Computed values

compound, space group, case, theory, remark, result
"H₃PO₄-mediated aqueous-phase hydrolysis of the Si–N linkage in Si(NH₂)-NH at one vertex of a cage-like silicon nitride cluster, Si₄(NH)₆, carrying H at its other vertices", -, "3 further explicit waters, etchant at 1 mol/L, associative path", ωB97M-V/C-PCM//B3LYP-D4, this method missed its lab check, "ΔG of the reactant complex vs. separated reactants (25 °C) 6.9 kJ/mol; activation free energy from the separated reactants to the first transition state (Si–O bond formation) at 25 °C 24.7 kJ/mol; Gibbs free energy of the intermediate (adduct) relative to the separated reactants at 25 °C 15.8 kJ/mol; Gibbs free energy ΔG at 25 °C of the second transition state, in which the Si–N bond breaks and H is transferred, referenced to infinitely separated reactants 18.0 kJ/mol; Gibbs free energy of the product complex relative to the separated reactants at 25 °C -78.2 kJ/mol"
gas-phase oxidative addition Ir(MeCp) + HI → IrH(MeCp)I, -, -, r²SCAN-D4//ωB97X-D3(BJ), the same calculation in ωB97M-V missed its lab check on activation energies; strong spin-orbit coupling is left out, "ΔH‡ (298 K, triplet path, vs. separated reactants) -104.8 kJ/mol"
amorphous phase of In-Ga-Zn-O with 5:1:3 cation stoichiometry, -, "O atom (bonded to 2 In, 1 Ga and 1 Zn; 3.10 Å from the defect) at an O vacancy holding one H (charge -1; as H on metal; the missing O was bonded to 1 Ga and 2 Zn; nearest metals In at 1.6 Å, In at 1.8 Å, Zn at 1.9 Å, Zn at 3.5 Å and In at 3.6 Å)", LAK on r²SCAN geometries, "such values missed their lab check; a learned potential made the glass; it may ionize in a larger cell; metals trap two of the electrons, and in HSE06 such forms are almost never as stable as charge +1", oxygen-17 quadrupolar coupling C_Q 1.87 MHz
isolated neutral Ru–Au atom pair, -, lowest electronic state found, scalar-relativistic r²SCAN, -, energy of the next electron configuration found above the lowest at 0.9 Å separation 0.81 eV; energy of the next electron configuration found above the lowest at 1.3 Å separation 0.84 eV; energy of the next electron configuration found above the lowest at 1.4 Å separation 0.94 eV; energy of the next electron configuration found above the lowest at 1.5 Å separation 0.97 eV; energy of the next electron configuration found above the lowest at 1.6 Å separation 0.69 eV; energy of the next electron configuration found above the lowest at 1.8 Å separation 0.02 eV
gaseous LaCp2, -, name: bis(cyclopentadienyl)lanthanum, ωB97M-V//ωB97X-D3(BJ), a ground state's spin is unsure; spin-contaminated, La 5d contribution to the orbital occupied by the extra electron at the optimized anion geometry 54 %; La 6s contribution to the orbital occupied by the extra electron at the optimized anion geometry 34 %; C 2p contribution to the orbital occupied by the extra electron at the optimized anion geometry 7 %; excess-electron orbital weight outside the occupied free-atom shells (relaxed anion) 5 %; rms radius of the added electron's orbital at the anion equilibrium geometry 2.5 angstrom
"missing O atom with Cl added, near the boundary of amorphous Al₂O₃ on amorphous In₃GaZn₂O₈", -, 0.4 Å into the amorphous In3GaZn2O8 from interface 1, r2SCAN meta-GGA, one site in one model; shallow levels aren't counted, stable defect charge from VBM to CBM of amorphous In₃GaZn₂O₈ 1 e
H–Si(100)(2×1) with one Si–H bond per dimer atom, -, "Ge atom (in Cl3Ge; bonded to 3 Cl, and to Si of the surface) of reacted GeCl4 (split into Cl3Ge (on Si) and Cl (on Si)), coverage 0.85 per nm²", PBEsol ΔSCF on r²SCAN+rVV10 geometries, not checked against measurements; a 3p hole stands in for the 3d one; other products may be lower, Ge 3d5/2 chemical shift referenced to the germanium atom bonded to 4 Cl in the free GeCl₄ molecule -3.39 eV
reduced-density amorphous InGaZnO₄ (ρ = 5.53 g cm⁻³), -, "Ga atom (bonded to 5 O; 3.74 Å from the defect) at an O vacancy (charge 0; the missing O was bonded to 2 In and 1 Ga; nearest metals Ga at 1.2 Å, In at 1.8 Å, In at 2.6 Å, Ga at 3.3 Å and Zn at 3.6 Å)", r2SCAN meta-GGA, "such values missed their lab check; a learned potential made the glass; the sign means little, as η is near 1", ⁷¹Ga C_Q 7.4 MHz; electric field gradient asymmetry parameter 0.91
amorphous HfO₂ film on amorphous Al₂O₃, -, Al atom (bonded to 5 O at 1.83 to 1.96 Å; 1.6 Å from the defect's centre; 0.1 Å into the amorphous HfO2 from the interface) at an O vacancy (charge +2; 1.7 Å into the amorphous HfO2 from the interface) in a stack, r²SCAN ΔSCF on HSE06 geometries, atoms' shifts narrowly missed their lab check; one small model of the interface; includes a wider rearrangement of the stack; the frozen core made Al's shifts 12% off in test molecules; the band offset between the layers probably has the wrong sign, ΔBE(Al 2p) vs. the interior mean of defect-free amorphous Al₂O₃ 0.85 eV
amorphous SiO₂ surface with an OH density of 4.1 nm⁻², -, "reaction O-H* + Hf(NEtMe)4 → O-Hf(NEtMe)3* + HNEtMe (Hf(NEtMe)4 = tetrakis(ethylmethylamido)hafnium) at a full inhibitor layer of (dimethylamino)trimethylsilane (bound by SiMe3(NMe2) + H* → SiC3H9* + C2H7N; 2.8 per nm²), less one molecule per cell,, 1.45 nm² cell", HSE06-D3(BJ)//r²SCAN+rVV10, not checked against measurements; one patch of a glass that a learned potential made; the slab has a lower form, reaction energy from the separated reactants to the adsorbed products -1.72 eV; ΔE_rxn (separated reactants → separated products) -1.09 eV
monoclinic HfO2, P21/c, "interstitial Ti, net spin 1 μB at charge -1 and 0 μB at charge -2", r2SCAN meta-GGA, one charge would lose its carrier to a band; the host also self-traps holes; such energies were too low in their lab check, vertical emission energy for radiative hole capture at charge state -2 4.05 eV
isolated neutral Rh–Bi atom pair, -, "lowest electronic state found, classical scattering by the repulsive part of the potential, Rh striking Bi at rest, by laboratory energy", scalar-relativistic r²SCAN, not checked against measurements, −(1/N)(dE/dx)_n at E = 149 eV 380 eV Å²; −(1/N)(dE/dx)_n at E = 448 eV 751 eV Å²; −(1/N)(dE/dx)_n at E = 1492 eV 1440 eV Å²; −(1/N)(dE/dx)_n at E = 4477 eV 2420 eV Å²